Relaxed structures from a DFT study of interstitial B near the interface of amorphous HfO2 on amorphous In3GaZn2O8

They can include metastable forms and reference structures, such as a clean host or a free molecule. Learned potentials proposed many of the starting structures, and made any amorphous part.

A periodic cell (BGa10Hf40In30O160Zn20, charge +3), relaxed in r2SCAN:
261
Lattice="11 0 0 0 11 0 0 0 26.6804" pbc="T T T"
In 1.708 9.238 0.228
O 4.301 5.595 0.295
O 5.027 10.916 0.561
Zn 6.907 3.071 0.672
Ga 0.78 4.083 0.712
O 7.202 4.994 0.716
O 3.414 8.144 0.7
O 10.512 5.43 0.944
In 9.707 1.772 0.958
O 0.343 7.787 1.135
Zn 4.789 1.697 1.284
O 7.506 9.733 1.418
O 8.783 7.32 1.544
Zn 6.929 7.666 1.587
In 9.628 9.394 1.786
O 0.568 2.58 1.853
In 4.71 9.415 1.941
O 0.679 10.165 1.888
In 1.782 0.903 2.135
O 1.854 4.949 2.064
In 3.613 6.34 2.08
In 8.712 5.272 2.203
Ga 0.623 6.391 2.399
Zn 7.196 0.352 2.451
O 9.234 0.418 2.539
O 6.431 2.254 2.465
O 3.473 2.059 2.62
O 9.126 3.226 2.553
O 5.331 7.523 2.729
O 3.071 10.315 2.979
O 2.051 7.219 3.274
Zn 2.913 3.732 3.405
Zn 5.936 3.734 3.627
O 4.461 4.94 3.608
O 5.747 10.549 3.561
O 10.318 5.886 3.666
In 1.499 9.126 3.715
In 10.938 3.394 3.88
O 7.399 5.231 3.898
O 10.27 9.043 3.879
Zn 4.188 0.639 3.973
Zn 8.134 2.355 4.014
O 0.692 1.267 4.201
In 9.987 0.056 4.576
In 5.679 6.564 4.653
In 9.368 7.359 4.847
O 7.352 7.952 4.787
O 8.003 0.603 4.942
O 1.714 3.848 4.916
O 9.452 3.386 5.341
In 6.659 9.806 5.351
O 3.525 1.392 5.535
O 6.777 3.049 5.452
Ga 7.924 4.61 5.678
O 3.824 6.922 5.698
O 1.838 9.241 5.745
In 1.545 1.361 6.21
In 2.58 5.278 6.23
O 6.325 5.502 6.346
O 4.725 9.724 6.322
O 10.731 0.141 6.528
O 9.857 8.226 6.63
Ga 3.342 8.479 6.552
O 9.06 5.56 6.847
In 7.564 1.413 6.923
Zn 5.431 3.55 6.934
Ga 4.233 0.413 6.969
Zn 0.419 9.278 7.06
O 7.424 10.335 7.203
O 0.96 5.592 7.426
O 5.55 1.579 7.456
O 3.791 4.28 7.527
In 10.516 4.052 7.636
O 2.67 0.356 7.896
O 0.816 2.375 7.912
Ga 9.141 7.129 7.89
O 9.01 2.416 7.97
Zn 6.284 6.094 8.162
O 2.796 8.137 8.275
In 10.28 0.644 8.548
O 7.521 7.52 8.698
O 6.336 4.128 8.759
O 0.488 9.847 8.917
Zn 1.437 6.753 8.979
In 7.008 9.654 9.101
O 10.382 7.039 9.247
Zn 2.101 1.994 9.365
Zn 5.417 1.317 9.487
In 2.622 9.844 9.544
In 4.294 4.487 9.598
O 4.956 10.393 9.571
O 7.301 1.246 9.679
O 9.943 4.309 9.704
O 9.027 10.061 9.71
In 7.968 3.36 9.774
O 5.249 6.452 9.83
O 3.982 2.466 9.883
O 2.622 5.684 10.221
Ga 10.491 8.832 10.262
O 10.401 1.261 10.493
O 1.286 8.033 10.716
O 2.3 0.507 10.753
Ga 9.764 5.944 10.76
In 6.977 7.064 11.04
In 3.732 7.221 11.123
O 6.614 9.091 11.147
In 8.517 0.581 11.248
O 1.627 3.008 11.162
O 7.977 5.271 11.174
O 9.141 7.691 11.309
In 10.587 3.071 11.594
O 3.512 9.189 11.584
Ga 5.133 10.137 11.58
Zn 0.737 0.418 11.83
O 8.489 2.712 11.774
In 3.557 1.942 11.94
O 4.048 4.11 12.067
In 2.014 4.827 12.097
O 10.838 5.247 12.14
O 10.778 9.732 12.079
O 5.435 0.903 12.206
O 5.371 6.796 12.556
In 1.337 8.393 12.796
Zn 8.054 4.24 12.911
O 8.035 10.698 13.018
In 9.115 8.81 13.099
O 10.833 1.539 13.154
O 2.587 6.63 13.179
Ga 4.979 5.121 13.258
O 2.643 1.033 13.606
O 5.202 9.866 13.672
O 6.394 4.114 13.788
O 1.231 3.968 13.945
O 10.703 7.528 13.86
O 7.714 7.687 14.049
Zn 5.865 8.062 14.034
Hf 6.383 0.411 14.222
O 9.205 4.623 14.409
Hf 10.977 5.62 14.371
Zn 3.39 10.392 14.379
Zn 9.812 0.754 14.686
Hf 1.204 2.072 14.694
O 2.239 8.799 14.703
O 4.336 5.315 15.005
O 5.227 1.94 15.084
Hf 3.171 7.009 15.338
O 0.539 0.01 15.401
O 8.124 0.393 15.393
Zn 8.292 6.735 15.564
O 10.441 2.457 15.675
O 4.908 8.014 15.726
Hf 5.848 3.904 15.757
O 1.503 5.954 15.819
O 2.489 2.391 16.245
O 5.875 10.757 16.191
O 10.013 5.967 16.261
O 7.514 2.792 16.356
Hf 9.256 3.89 16.423
O 7.007 5.427 16.393
O 3.175 10.693 16.369
Hf 1.364 9.764 16.67
Hf 4.375 1.229 16.824
O 7.669 7.952 17.058
Hf 7.859 0.911 17.309
O 2.552 7.817 17.315
O 10.855 8.28 17.336
Hf 5.873 8.961 17.28
O 4.699 3.432 17.367
O 0.172 4.132 17.599
Hf 0.65 6.396 17.636
O 9.592 10.68 17.665
Hf 2.033 3.296 17.941
O 8.662 4.631 18.241
O 5.979 1.288 18.285
O 9.245 2.049 18.314
Hf 9.11 8.808 18.321
Hf 7.094 5.998 18.364
O 5.328 7.309 18.405
O 7.311 10.069 18.51
O 1.401 10.615 18.524
O 3.398 1.861 18.694
O 2.237 5.194 18.729
O 4.657 9.799 18.79
O 0.881 2.103 19.091
Hf 3.546 8.071 19.203
Hf 10.522 0.521 19.298
Hf 5.233 2.972 19.409
Hf 10.094 3.661 19.43
O 6.112 4.735 19.456
O 10.71 5.877 19.519
O 8.367 7.177 19.464
O 1.51 7.716 19.762
O 10.171 9.377 19.953
Hf 2.64 0.542 20.085
Hf 6.243 10.971 20.148
O 6.83 2.223 20.468
Hf 1.558 5.77 20.629
O 3.74 6.688 20.68
O 4.585 1.042 20.778
O 9.901 1.953 20.76
O 8.788 4.491 20.792
O 2.991 9.588 20.8
O 0.764 0.116 21.021
O 0.575 3.987 21.005
O 8.004 10.873 21.05
O 4.312 3.686 21.133
Hf 9.341 6.388 21.118
Hf 0.782 9.031 21.233
O 2.359 1.911 21.642
O 5.859 9.591 21.705
Hf 7.483 3.414 21.883
O 0.158 6.987 21.901
Hf 0.418 2.142 22.046
O 8.005 7.669 22.011
Hf 4.433 5.47 22.162
O 6.459 5.141 22.371
O 2.327 5.614 22.512
Hf 8.007 9.613 22.532
Hf 4.118 2.161 22.653
Hf 4.093 9.167 22.687
O 10.097 9.401 22.771
O 2.061 8.551 22.883
O 8.942 5.54 23.083
O 4.029 0.083 23.203
O 6.168 2.282 23.16
O 8.798 2.699 23.321
O 5.007 7.223 23.367
O 0.577 0.675 23.712
O 4.158 4.081 23.665
Hf 7.242 6.621 23.651
O 0.396 3.261 23.776
Hf 1.411 6.862 23.803
O 7.26 8.605 24.302
O 8.501 10.964 24.254
Hf 9.716 4.277 24.493
Hf 7.442 1.783 24.645
O 3.164 1.93 24.59
Hf 10.421 10.237 24.596
O 10.948 5.939 24.919
O 3.95 9.169 24.869
O 6.111 0.23 24.973
O 2.872 6.314 25.007
O 6.125 5.726 25.249
O 0.557 8.516 25.233
Hf 4.088 0.165 25.3
Hf 1.103 1.904 25.254
O 7.758 3.864 25.333
Hf 3.894 4.117 25.63
O 8.407 6.127 25.557
Hf 4.562 7.26 25.615
B 7.316 5.19 25.966
Hf 7.213 9.819 26.002
O 10.77 0.569 26.168
O 10.494 3.178 26.152
O 9.249 9.135 26.172
O 2.1 3.528 26.26
Hf 10.069 7.157 26.332
O 5.169 2.764 26.377
O 2.354 0.292 26.51
O 6.022 8.287 26.641
O 7.856 1.414 26.676

A periodic cell (BGa10Hf40In30O160Zn20, charge +3), relaxed in r2SCAN:
261
Lattice="11 0 0 0 11 0 0 0 26.6804" pbc="T T T"
O 7.929 0.926 0.053
In 1.861 9.19 0.227
O 4.332 5.593 0.283
Zn 6.843 3.67 0.436
O 4.008 0.225 0.617
O 3.649 8.238 0.648
Ga 0.85 4.095 0.752
O 7.201 5.543 0.836
In 9.657 1.865 0.907
O 10.51 5.517 0.927
Zn 4.741 1.948 1.202
O 0.397 7.847 1.157
O 6.689 9.839 1.216
In 9.96 9.461 1.792
O 0.97 10.281 1.818
Zn 6.921 7.927 1.918
O 0.573 2.667 1.972
O 1.928 5.082 1.968
In 3.748 6.474 2.047
In 4.678 9.737 2.025
Zn 7.195 0.569 2.058
O 6.458 2.548 2.159
In 8.774 5.395 2.245
O 8.773 7.668 2.295
Ga 0.721 6.461 2.428
O 9.205 0.33 2.459
In 1.83 1.05 2.471
O 9.096 3.292 2.503
O 3.538 2.258 2.711
O 5.233 7.787 2.875
O 2.161 7.33 3.217
O 3.146 10.492 3.309
Zn 2.963 3.958 3.404
Zn 6.033 3.895 3.51
O 5.837 10.93 3.527
O 4.56 5.102 3.559
O 10.431 5.891 3.662
In 10.938 3.553 3.933
In 1.669 9.172 3.886
O 10.507 9.202 3.922
Zn 8.118 2.438 3.984
O 7.5 5.405 3.958
Zn 4.325 0.966 4.085
O 0.673 1.362 4.313
In 9.242 7.55 4.515
In 9.966 0.148 4.572
In 5.632 6.696 4.728
O 1.735 4.078 4.848
O 7.248 8.121 4.825
O 8.038 0.74 4.958
O 9.415 3.435 5.316
In 6.619 10.001 5.301
O 6.729 3.135 5.364
O 3.483 1.478 5.661
Ga 7.918 4.666 5.712
O 3.772 6.988 5.76
O 1.85 9.292 5.924
In 1.524 1.198 6.318
In 2.557 5.336 6.304
O 6.299 5.558 6.344
O 4.733 9.779 6.348
O 9.834 8.005 6.458
O 10.665 0.078 6.55
Ga 3.372 8.525 6.687
In 7.581 1.478 6.94
Zn 5.41 3.587 6.892
Ga 4.245 0.447 7.04
Zn 0.255 9.178 7.028
O 8.911 5.332 7.154
O 7.448 10.395 7.176
O 5.571 1.631 7.452
O 3.794 4.311 7.545
O 0.935 5.58 7.504
In 10.533 4.016 7.726
Ga 9.117 7.047 7.831
O 0.813 2.324 7.946
O 2.684 0.317 7.965
O 9.045 2.397 8.004
Zn 6.303 6.079 8.178
O 2.881 8.093 8.401
In 10.24 0.599 8.578
O 7.522 7.54 8.668
O 6.33 4.113 8.756
O 0.445 9.778 8.884
Zn 1.413 6.748 9.035
In 6.997 9.646 9.054
O 10.332 7.038 9.233
Zn 2.08 1.983 9.409
Zn 5.437 1.342 9.505
O 4.981 10.416 9.545
In 4.3 4.471 9.608
In 2.562 9.821 9.581
O 7.312 1.276 9.681
O 8.999 10.055 9.717
In 7.973 3.381 9.782
O 9.981 4.271 9.786
O 5.265 6.427 9.837
O 3.969 2.451 9.89
O 2.625 5.67 10.243
Ga 10.444 8.805 10.261
O 10.396 1.234 10.515
O 1.244 8.012 10.725
O 2.276 0.488 10.776
Ga 9.765 5.936 10.772
In 6.982 7.066 11.028
In 3.747 7.218 11.092
O 6.606 9.085 11.123
O 1.623 2.994 11.188
O 7.975 5.266 11.17
In 8.494 0.582 11.256
O 9.131 7.678 11.329
Ga 5.131 10.132 11.545
In 10.581 3.056 11.615
O 3.51 9.178 11.562
O 8.479 2.706 11.788
Zn 0.718 0.394 11.859
In 3.549 1.932 11.951
O 4.046 4.093 12.072
In 2.013 4.817 12.112
O 10.762 9.71 12.09
O 5.429 0.891 12.195
O 10.839 5.256 12.167
O 5.369 6.784 12.548
In 1.308 8.356 12.801
Zn 8.045 4.231 12.913
O 8.019 10.684 13.018
In 9.106 8.803 13.121
O 10.81 1.524 13.164
O 2.582 6.617 13.19
Ga 4.976 5.113 13.254
O 2.62 1.014 13.598
O 5.184 9.851 13.653
O 6.386 4.099 13.785
O 10.684 7.515 13.891
O 1.218 3.949 13.953
Zn 5.852 8.052 14.014
O 7.703 7.69 14.076
Hf 6.368 0.391 14.212
Zn 3.374 10.369 14.347
O 9.186 4.609 14.42
Hf 10.959 5.599 14.381
Zn 9.787 0.742 14.687
Hf 1.189 2.053 14.692
O 2.221 8.776 14.697
O 4.322 5.29 15
O 5.215 1.913 15.077
Hf 3.156 6.979 15.328
O 8.103 0.374 15.394
O 0.503 10.979 15.389
Zn 8.28 6.711 15.574
O 10.429 2.441 15.669
O 4.896 7.985 15.709
Hf 5.835 3.876 15.751
O 1.488 5.932 15.823
O 2.477 2.372 16.235
O 5.866 10.724 16.174
O 9.996 5.941 16.28
O 3.139 10.687 16.322
O 7.498 2.766 16.36
Hf 9.241 3.862 16.431
O 6.988 5.404 16.398
Hf 1.353 9.733 16.636
Hf 4.362 1.188 16.819
O 7.66 7.918 17.082
Hf 5.849 8.932 17.249
Hf 7.834 0.882 17.309
O 2.538 7.8 17.307
O 4.689 3.4 17.352
O 10.831 8.262 17.364
O 0.159 4.098 17.602
Hf 0.642 6.384 17.639
O 9.549 10.632 17.667
Hf 2.034 3.28 17.926
O 5.968 1.247 18.269
O 9.265 2.023 18.262
O 8.628 4.59 18.257
Hf 7.07 5.979 18.366
O 5.311 7.315 18.411
Hf 9.085 8.766 18.353
O 7.29 10.025 18.546
O 1.362 10.605 18.484
O 3.393 1.842 18.675
O 2.229 5.169 18.708
O 4.562 9.823 18.652
O 0.902 2.089 19.113
Hf 10.539 0.499 19.238
Hf 3.536 8.076 19.197
Hf 5.255 2.932 19.388
Hf 10.07 3.62 19.416
O 6.039 4.747 19.439
O 10.693 5.839 19.507
O 8.365 7.12 19.491
O 1.47 7.676 19.725
O 10.082 9.396 20.031
Hf 2.611 0.546 20.062
Hf 6.13 10.803 20.136
O 6.843 2.235 20.454
Hf 1.564 5.74 20.603
O 4.577 1.002 20.737
O 9.865 1.885 20.718
O 3.676 6.643 20.653
O 2.876 9.573 20.74
O 8.787 4.418 20.822
O 0.746 0.103 20.988
O 0.546 3.97 20.989
O 4.318 3.607 21.112
Hf 9.363 6.295 21.106
Hf 0.802 9.015 21.21
O 5.495 9.237 21.226
O 7.703 10.802 21.352
O 2.362 1.867 21.664
Hf 7.495 3.312 21.927
O 0.168 6.922 21.903
Hf 0.397 2.119 21.995
O 8.141 7.641 22.037
Hf 4.452 5.41 22.087
O 6.475 5.076 22.349
O 2.346 5.525 22.484
Hf 4.166 2.107 22.625
Hf 4.092 9.053 22.588
Hf 8.348 9.554 22.647
O 2.09 8.462 22.848
O 10.344 9.379 22.876
O 4.123 0.001 23.112
O 6.203 2.194 23.24
O 8.896 5.427 23.165
O 8.83 2.587 23.328
O 5.025 7.138 23.274
O 0.441 0.776 23.618
O 4.191 4.052 23.624
Hf 7.238 6.583 23.579
Hf 1.418 6.767 23.744
O 0.423 3.27 23.757
O 7.257 8.638 24.191
O 8.652 10.841 24.373
Hf 9.693 4.118 24.513
O 3.197 1.895 24.569
Hf 7.498 1.631 24.738
Hf 10.772 10.25 24.721
O 4.161 9.068 24.799
O 10.963 5.826 24.871
O 2.933 6.255 24.977
Hf 4.001 0.069 25.19
O 6.074 0.117 25.189
Hf 1.134 1.94 25.178
O 6.174 5.837 25.247
O 0.614 8.321 25.224
O 1.93 10.693 25.45
O 8.082 3.39 25.615
Hf 3.883 4.143 25.581
O 8.398 6.47 25.596
Hf 4.585 7.24 25.563
Hf 7.399 9.749 25.943
O 10.795 0.703 26.203
O 10.661 3.24 26.197
Hf 10.236 7.098 26.241
O 5.266 2.895 26.277
O 2.201 3.413 26.349
B 7.105 6.349 26.3
O 9.382 9.131 26.381
O 6.541 7.706 26.61

A periodic cell (BGa10Hf40In30O160Zn20, charge +3), relaxed in r2SCAN:
261
Lattice="11 0 0 0 11 0 0 0 26.6804" pbc="T T T"
O 6.349 7.814 0.106
In 1.706 9.281 0.201
O 4.245 5.646 0.301
B 7.395 6.815 0.335
O 5.192 10.879 0.489
Ga 0.799 4.157 0.723
O 3.483 8.277 0.674
In 9.527 1.942 0.825
O 10.504 5.54 0.902
O 6.987 5.51 1.036
Zn 5.187 1.845 1.129
O 0.159 7.959 1.157
O 8.466 7.3 1.311
O 7.536 9.779 1.546
In 9.741 9.675 1.637
O 0.782 10.296 1.836
O 0.618 2.663 1.88
In 1.911 1.04 1.952
O 1.841 5.131 2
In 3.595 6.516 2.049
In 4.639 9.589 2.025
In 8.791 5.324 2.251
O 3.634 2.187 2.398
Ga 0.619 6.548 2.374
Zn 7.268 0.5 2.493
O 9.286 0.585 2.469
O 6.507 2.393 2.505
O 9.15 3.306 2.495
Zn 7.083 8.153 2.495
Zn 6.091 4.281 2.61
O 5.194 7.743 2.914
O 3.079 10.537 3.025
Zn 2.985 3.829 3.233
O 2.027 7.469 3.151
O 4.522 5.065 3.376
O 5.75 10.716 3.545
O 10.276 6.135 3.605
In 1.488 9.356 3.719
O 10.26 9.237 3.807
Zn 4.26 0.966 3.89
In 10.972 3.293 3.865
O 7.408 5.277 3.907
Zn 7.905 2.608 4.025
O 0.725 1.248 4.244
O 7.407 8.142 4.462
In 9.915 0.221 4.552
O 1.78 3.952 4.726
In 5.561 6.527 4.66
In 9.405 7.58 4.788
O 7.935 0.712 4.884
O 9.455 3.439 5.255
In 6.617 9.902 5.313
O 3.525 1.372 5.559
Ga 7.916 4.694 5.744
O 3.696 6.859 5.652
O 6.874 3.134 5.763
O 1.808 9.281 5.757
In 1.546 1.177 6.241
In 2.53 5.189 6.232
O 6.483 5.857 6.333
O 4.722 9.628 6.293
O 10.656 0.082 6.527
Ga 3.291 8.425 6.526
O 9.836 8.124 6.668
Ga 4.234 0.32 6.94
In 7.589 1.427 6.942
Zn 5.382 3.413 6.971
O 9.02 5.378 7.088
Zn 0.371 9.237 7.065
O 7.455 10.312 7.157
O 5.545 1.464 7.463
O 3.858 4.332 7.519
O 0.953 5.506 7.465
In 10.534 3.965 7.705
O 2.684 0.242 7.888
O 0.86 2.299 7.903
Ga 9.128 7.018 7.938
O 9.067 2.352 8.016
Zn 6.24 6.081 8.189
O 2.765 8.082 8.252
In 10.268 0.585 8.57
O 6.325 4.11 8.759
O 7.531 7.494 8.752
O 0.476 9.795 8.918
Zn 1.438 6.701 8.99
In 7.015 9.617 9.071
O 10.394 6.995 9.277
Zn 2.095 1.942 9.381
Zn 5.405 1.256 9.487
In 4.299 4.455 9.622
In 2.614 9.773 9.555
O 4.971 10.331 9.561
O 7.294 1.233 9.666
O 9.018 10.029 9.71
In 7.965 3.348 9.778
O 9.968 4.25 9.772
O 3.976 2.427 9.867
O 5.237 6.426 9.854
O 2.616 5.642 10.238
Ga 10.483 8.79 10.273
O 10.402 1.211 10.513
O 2.3 0.457 10.744
O 1.306 8.012 10.722
Ga 9.77 5.907 10.793
In 6.983 7.047 11.039
In 8.495 0.553 11.243
O 1.63 2.96 11.18
O 7.977 5.247 11.184
In 3.722 7.18 11.154
O 6.644 9.077 11.152
O 9.153 7.659 11.331
In 10.581 3.029 11.603
O 3.526 9.156 11.585
Ga 5.148 10.094 11.573
Zn 0.74 0.38 11.838
O 8.474 2.678 11.779
In 3.556 1.9 11.935
O 4.057 4.076 12.061
In 2.013 4.78 12.114
O 10.778 9.695 12.086
O 5.436 0.868 12.193
O 10.844 5.216 12.172
O 5.378 6.769 12.566
In 1.321 8.353 12.807
Zn 8.056 4.203 12.92
O 8.04 10.68 13.026
In 9.11 8.788 13.113
O 10.831 1.51 13.159
O 2.589 6.597 13.182
Ga 4.982 5.092 13.256
O 2.637 0.996 13.599
O 5.202 9.837 13.668
O 6.395 4.09 13.794
O 10.695 7.493 13.878
O 1.235 3.937 13.961
Zn 5.859 8.034 14.045
O 7.711 7.678 14.076
Hf 6.375 0.388 14.218
O 9.195 4.588 14.427
Hf 10.966 5.581 14.385
Zn 3.389 10.355 14.367
Zn 9.798 0.736 14.681
Hf 1.2 2.036 14.696
O 2.231 8.765 14.702
O 4.327 5.287 14.999
O 5.222 1.919 15.081
Hf 3.16 6.974 15.34
O 8.11 0.385 15.389
O 0.522 10.979 15.393
Zn 8.282 6.707 15.578
O 10.443 2.438 15.677
O 4.893 7.984 15.731
Hf 5.842 3.886 15.76
O 1.49 5.926 15.832
O 2.486 2.369 16.24
O 5.862 10.728 16.179
O 9.994 5.936 16.278
O 7.503 2.776 16.363
O 6.993 5.408 16.41
O 3.161 10.67 16.35
Hf 9.25 3.857 16.451
Hf 1.354 9.731 16.657
Hf 4.36 1.202 16.812
O 7.654 7.918 17.081
Hf 7.849 0.897 17.303
O 2.531 7.801 17.313
O 10.832 8.26 17.338
Hf 5.855 8.942 17.282
O 4.682 3.429 17.363
O 0.153 4.112 17.615
Hf 0.619 6.37 17.646
O 9.572 10.66 17.653
Hf 2.027 3.283 17.932
O 5.97 1.271 18.266
O 9.251 2.046 18.283
O 8.645 4.615 18.273
Hf 9.094 8.793 18.328
Hf 7.084 5.992 18.377
O 5.311 7.295 18.416
O 7.295 10.053 18.503
O 1.398 10.59 18.505
O 3.395 1.842 18.675
O 2.205 5.182 18.719
O 4.625 9.788 18.767
O 0.893 2.08 19.078
Hf 3.511 8.055 19.187
Hf 10.527 0.51 19.265
Hf 5.226 2.956 19.388
Hf 10.079 3.654 19.45
O 6.128 4.71 19.47
O 10.675 5.862 19.54
O 8.347 7.172 19.509
O 1.469 7.707 19.768
O 10.152 9.387 19.944
Hf 2.641 0.519 20.06
Hf 6.244 10.968 20.134
O 6.824 2.203 20.452
Hf 1.525 5.759 20.622
O 3.683 6.63 20.623
O 9.911 1.917 20.721
O 4.58 1.031 20.756
O 2.982 9.56 20.784
O 8.812 4.48 20.874
O 0.766 0.099 21.004
O 0.576 3.957 21.005
O 4.325 3.677 21.102
O 7.988 10.847 21.05
Hf 9.275 6.384 21.179
Hf 0.737 9.026 21.232
O 2.358 1.895 21.608
O 5.837 9.599 21.682
Hf 7.398 3.435 21.869
O 0.103 6.962 21.92
Hf 0.42 2.101 22.016
Hf 4.412 5.491 22.136
O 7.95 7.644 22.086
O 6.422 5.186 22.34
O 2.288 5.654 22.508
Hf 7.937 9.599 22.544
Hf 4.109 2.167 22.621
Hf 4.065 9.167 22.646
O 10.091 9.36 22.76
O 2.018 8.562 22.886
O 3.989 0.087 23.179
O 6.155 2.329 23.189
O 8.793 2.699 23.215
O 8.816 5.539 23.267
O 4.915 7.303 23.257
O 4.013 4.068 23.562
O 0.608 0.665 23.695
O 0.427 3.223 23.761
Hf 7.132 6.646 23.752
Hf 1.355 6.876 23.778
O 8.533 10.962 24.127
O 7.119 8.681 24.344
Hf 9.739 4.151 24.445
Hf 7.495 1.707 24.613
O 3.192 1.943 24.591
Hf 10.417 10.263 24.551
O 6.101 0.208 24.873
O 10.853 5.951 24.89
O 3.972 9.179 24.876
O 5.737 5.683 24.99
O 2.833 6.343 25.016
Hf 4.121 0.173 25.241
O 0.55 8.525 25.236
Hf 1.149 1.9 25.258
O 8.131 3.452 25.541
Hf 3.82 4.217 25.53
Hf 4.523 7.284 25.612
O 8.155 6.512 25.764
Hf 7.21 9.928 26.096
O 10.793 0.599 26.151
O 5.254 2.966 26.244
O 10.62 3.206 26.165
Zn 6.62 4.391 26.203
O 9.239 9.235 26.163
O 2.125 3.533 26.288
Hf 10.052 7.207 26.27
O 2.416 0.318 26.5
O 7.906 0.912 26.555
